Computed values

We ran r²SCAN on orthorhombic Ba2CuSe3 in Immm and found that its density is 5.249 g/cm³, its mean distance to the nearest neighbour is 2.708 Å, its lattice constant a is 4.498 Å, its lattice constant b is 5.041 Å, its lattice constant c is 16.05 Å and its mean distance from the Se site to its first shell of neighbours is 2.469 Å. We ran HSE on rhombohedral Pb3MgSnS5 in R3m and found that its density is 6.310 g/cm³, its mean distance to the nearest neighbour is 2.865 Å, its lattice constant a is 4.080 Å, its lattice constant c is 50.65 Å and its mean distance from the Mg site to its 6 nearest neighbours is 2.721 Å. We ran r²SCAN on cubic Na2ZrBr6 in Fm-3m and found that its density is 3.517 g/cm³, its mean distance to the nearest neighbour is 2.866 Å, its lattice constant a is 10.52 Å and its mean distance from the Na site to its 12 nearest neighbours is 3.720 Å. We ran GGA-PBEsol on orthorhombic CaSnZnSb2 in Cmc2_1 and found that its density is 5.865 g/cm³, its mean distance to the nearest neighbour is 2.884 Å and its mean distance from the Ca site to its 11 nearest neighbours is 3.419 Å. We ran r²SCAN on tetragonal Mo2PtRh in I4/mmm and found that its density is 13.74 g/cm³, its mean distance to the nearest neighbour is 2.713 Å, its lattice constant a is 3.836 Å, its lattice constant c is 8.048 Å and its mean distance from the Pt site to its 12 nearest neighbours is 2.757 Å. When Ta4Pt in C2/m is calculated with r²SCAN, the density is 17.67 g/cm³, the mean distance to the nearest neighbour is 2.762 Å, the lattice constant a is 13.29 Å, the lattice constant b is 4.690 Å, the lattice constant c is 2.791 Å and the β of the conventional cell is 97.07 °. When cubic MgTiZnPt in F-43m is calculated with r²SCAN, the density is 8.904 g/cm³, the mean distance to the nearest neighbour is 2.721 Å, the lattice constant a is 6.284 Å and the mean distance from the Zn site to its 12 nearest neighbours is 2.861 Å. We ran r²SCAN on tetragonal Ti2VWN2 in P4mm and found that its density is 8.200 g/cm³, its mean distance to the nearest neighbour is 2.034 Å, its lattice constant a is 2.962 Å, its lattice constant c is 8.274 Å and its mean distance from the V site to its 5 nearest neighbours is 2.110 Å. We ran r²SCAN on trigonal LiPt2Au9 in P-3m1 and found that its density is 17.86 g/cm³, its mean distance to the nearest neighbour is 2.840 Å, its lattice constant a is 5.706 Å, its lattice constant c is 7.153 Å and its mean distance from the Pt site to its 12 nearest neighbours is 2.877 Å. We ran r²SCAN on orthorhombic ordered InP0.8As0.2 in Imm2 and found that its density is 4.887 g/cm³, its mean distance to the nearest neighbour is 2.564 Å, its lattice constant a is 4.205 Å, its lattice constant b is 21.02 Å, its lattice constant c is 5.941 Å and its mean distance from the In site to its 4 nearest neighbours is 2.575 Å. When RbNaTeI6 in P312 is calculated with r²SCAN, the density is 3.800 g/cm³, the mean distance to the nearest neighbour is 3.072 Å, the lattice constant a is 7.985 Å and the mean distance from the I site to its 2 nearest neighbours is 3.076 Å. When cubic Ba2CdSeO6 in Fm-3m is calculated with HSE, the density is 6.884 g/cm³, the mean distance to the nearest neighbour is 2.069 Å, the lattice constant a is 8.155 Å and the mean distance from the Cd site to its 6 nearest neighbours is 2.272 Å. When ScAl4Sb5 in I-4 is calculated with GGA-PBEsol, the density is 4.168 g/cm³, the mean distance to the nearest neighbour is 2.686 Å, the lattice constant a is 9.840 Å, the lattice constant c is 6.269 Å and the mean distance from Sb to its 4 nearest neighbours is 2.703 Å. When Rb2AgInI4 in P2/m is calculated with r²SCAN, the density is 4.364 g/cm³, the mean distance to the nearest neighbour is 3.273 Å, the lattice constant a is 8.441 Å, the lattice constant b is 5.047 Å, the lattice constant c is 8.529 Å and the β of the conventional cell is 109.3 °. We ran r²SCAN on tetragonal Ag2InO4 in I4_1/a and found that its density is 7.808 g/cm³, its mean distance to the nearest neighbour is 2.085 Å, its lattice constant a is 5.777 Å, its lattice constant c is 10.06 Å and its mean distance from the Ag site to its 4 nearest neighbours is 2.069 Å. We ran r²SCAN on Hf2GaN in P63/mmc and found that its density is 11.90 g/cm³, its mean distance to the nearest neighbour is 2.398 Å, its lattice constant a is 3.205 Å, its lattice constant c is 13.83 Å and its mean distance from the Ga site to its 12 nearest neighbours is 3.038 Å. We ran r²SCAN on trigonal KBaBiI6 in P312 and found that its density is 4.129 g/cm³, its mean distance to the nearest neighbour is 3.195 Å, its lattice constant a is 8.416 Å, its lattice constant c is 7.520 Å and its mean distance from the Ba site to its 6 nearest neighbours is 3.445 Å. When monoclinic W2TaVC2 in Cm is calculated with GGA-PBEsol, the density is 14.05 g/cm³, the mean distance to the nearest neighbour is 2.074 Å, the lattice constant a is 9.776 Å, the lattice constant b is 2.978 Å, the lattice constant c is 5.146 Å and the β of the conventional cell is 100.4 °. When Ca2La2Ir in P4/mmm is calculated with r²SCAN, the density is 4.935 g/cm³, the mean distance to the nearest neighbour is 3.064 Å, the lattice constant a is 5.608 Å, the lattice constant c is 5.887 Å and the mean distance from the Ir site to its 6 nearest neighbours is 2.850 Å. We ran r²SCAN on cubic MgZrFe4 in F-43m and found that its density is 6.525 g/cm³, its mean distance to the nearest neighbour is 2.612 Å, its lattice constant a is 7.013 Å and its mean distance from the Zr site to its 16 nearest neighbours is 2.939 Å. When tetragonal MgHg2ZnSe4 in P-42m is calculated with r²SCAN, the density is 6.232 g/cm³, the mean distance to the nearest neighbour is 2.533 Å, the lattice constant a is 6.001 Å, the lattice constant c is 5.969 Å and the mean distance from the Hg site to its 4 nearest neighbours is 2.669 Å. When rhombohedral LiLaSn2O6 in R3 is calculated with r²SCAN, the density is 6.357 g/cm³, the mean distance to the nearest neighbour is 2.097 Å, the lattice constant a is 5.586 Å, the lattice constant c is 13.90 Å and the mean distance from the La site to its 6 nearest neighbours is 2.555 Å. When EuInAlGe2 in P3m1 is calculated with GGA-PBEsol, the density is 6.328 g/cm³, the mean distance to the nearest neighbour is 2.716 Å, the lattice constant a is 4.351 Å, the lattice constant c is 7.028 Å and the mean distance from the Eu site to its 6 nearest neighbours is 3.052 Å. When monoclinic CaBeSe2 in Cm is calculated with r²SCAN, the density is 3.697 g/cm³, the mean distance to the nearest neighbour is 2.336 Å, the lattice constant a is 14.47 Å, the lattice constant b is 3.893 Å, the lattice constant c is 6.760 Å and the β of the conventional cell is 102.2 °.